First-principles data

Calculations on HfFeAl [Cmcm] with r2SCAN yield a total magnetic moment per atom of 0.00 μB/atom.

With r2SCAN+rVV10, we obtain for K3BiAs6Se12 [P-3] a total magnetic moment per atom of 0.00 μB/atom.

With HSE06+D3, we obtain for Au2(SeO3)2(SeO4) [Cmc21] a total magnetic moment per atom of 0.00 μB/atom.

Calculations on CuAu-ordered Ga0.5Al0.5As with HSEsol yield a total magnetic moment per atom of 0.00 μB/atom.

With r2SCAN+rVV10, we obtain for KCo2N2 [I4/mcm] a total magnetic moment per atom of 0.00 μB/atom.

With r2SCAN, we obtain for Li2ZnF4 [Imma] a total magnetic moment per atom of 0.00 μB/atom.

With rev-vdW-DF2, we obtain for Al4C2SeS [P3m1] a total magnetic moment per atom of 0.00 μB/atom.

Calculations on VAlB4 [P6/mmm] with r2SCAN yield a total magnetic moment per atom of 0.00 μB/atom.

Calculations on HfNb2C3 [I4/mmm] with r2SCAN yield a total magnetic moment per atom of 0.00 μB/atom.

With HSE06+D3, we obtain for SeF4 [P212121] a total magnetic moment per atom of 0.00 μB/atom.

Calculations on Fe2Co3Si [Cmmm] with r2SCAN yield a total magnetic moment per atom of 1.79 μB/atom.

Calculations on MgZnTeSe [R3m] with r2SCAN yield a total magnetic moment per atom of 0.00 μB/atom.

Calculations on Na2CuAs [Cmcm] with r2SCAN yield a total magnetic moment per atom of 0.00 μB/atom.

Calculations on Hf3N [P6322] with r2SCAN+rVV10 yield a total magnetic moment per atom of 0.00 μB/atom.

With HSE06, we obtain for CaBe2Se3 [Cc] a total magnetic moment per atom of 0.00 μB/atom.

With r2SCAN+rVV10, we obtain for SnAs2S6 [R3] a total magnetic moment per atom of 0.00 μB/atom.